Simulation summary

At the r2SCAN+rVV10 level, a C atom (bonded to H, C and N; one of 2 alike) of intact adsorbed 1,3-dimethylimidazol-2-ylidene on a-SiO2 with OH coverage of 4.1 nm⁻² (surface coverage 0.69 nm⁻²) (remark: one small patch, and a learned potential made the glass; the surface is metastable, as it has a lower form; at best metastable, as a reacted form is lower) shows a bond length C-H of 1.08 Å, a bond length C-C of 1.35 Å, a bond length C-N of 1.38 Å and a height above the adsorbate-free surface's top heavy atom of 2.3 Å.